{"formula": "dried a-SiO2 with strained, exposed Si sites and 1.4 free OH/nm²", "case": "reaction MoO2Cl2 → MoO2Cl2* (in which the surface's O-Si bond parts) at a full inhibitor layer of aniline (bound by aniline → C6H6N* + H*; 1.4 per nm²), A = 1.45 nm², P = 10 Pa", "xc": "transition-state theory on r2SCAN+rVV10", "remark": "not checked against measurements; one patch of a glass that a learned potential made; the slab has a lower form; with estimated vibrations", "Arrhenius parameter Ea for the rate constant from the adsorbed state at 400 °C [eV]": 0.81, "log10 of the attempt frequency for reaction from the adsorbed state in s⁻¹ at 400 °C": 13.2, "log10(k/s⁻¹) from the adsorbed state at 400 °C": 7.1, "log10 of the back-reaction rate constant in s⁻¹ at 400 °C": 4.1, "log10 of the site-normalised forward rate (s⁻¹) at 400 °C, reverse step neglected": -1.7}
{"formula": "bare Cu(111) slab", "case": "reaction HfI4 → HfI3* + I* at a full inhibitor layer of 3-hexyne (bound by hexyne → C6H9* + ½ H2; 2.7 per nm²), A = 1.48 nm², P = 10 Pa", "xc": "transition-state theory on r2SCAN+rVV10", "remark": "not checked against measurements; the inhibitors move aside, over an unknown barrier; with estimated vibrations", "Arrhenius parameter Ea for the rate constant from the adsorbed state at 250 °C [eV]": 0.25, "log10 of the attempt frequency for reaction from the adsorbed state in s⁻¹ at 250 °C": 13.1, "log10(k/s⁻¹) from the adsorbed state at 250 °C": 10.7, "log10 of the back-reaction rate constant in s⁻¹ at 250 °C": 11.3, "log10 of the site-normalised forward rate (s⁻¹) at 250 °C, reverse step neglected": 3.9}